Computed values

adlayer of RuCp on Ru(10-15), simulation cell of 1.69 nm² in the surface plane by rev-vdW-DF2 (remark: a forced packing, past saturation) => work function (4.7 per nm²) 4.38 eV, mean Bader charge per adsorbate (4.7 per nm²) -0.12 e